Simulation summary

| Compound | Space group | System | Method | Calculated band gap E_g [eV] |
|---|---|---|---|---|
| Mg2Zn2STe3 | R3m | - | HSE | 1.4 |
| Cd2 O4 Sn1 Zn1 | P2/m | at 16 GPa | SOGGA | 0.0 |